| formula | symmetry | case | method | unit-cell parameter a [angstrom] | length of lattice vector b [angstrom] | unit cell dimension c [angstrom] | average bond length at the dopant site (4 nearest neighbors) [angstrom] | ΔV/V (per-atom volumes) [%] |
|---|---|---|---|---|---|---|---|---|
| Ga3Al2N4P | Cm | Pb substituting for Ga (next to 4 N), 1 in 9 | r²SCAN | 5.721 | 3.304 | 13.83 | 2.382 | 3.511 |